Calculated properties

formula & system & functional & remark & ionization energy [eV] \\
\hline
In3Ga3S2Se4 & sheet & PBE+D3 & doubtful & 6.07 \\